Calculated properties

formula, system, functional, remark, ¹⁷O quadrupole coupling constant (C_Q) [MHz]
a-InGaZnO4 obtained at a quenching rate of 3 K ps⁻¹, "O atom (bonded to 3 In and 1 Zn; 3.53 Å from the defect) at an O vacancy holding two H (charge +2; as one H on metal and a hydroxyl; the missing O was bonded to 2 In and 1 Zn; nearest metals In at 2.1 Å, Zn at 2.1 Å, In at 2.2 Å, Ga at 2.9 Å and Zn at 3.4 Å)", LAK on r2SCAN geometries, such values missed their lab check; a learned potential made the glass, -2.56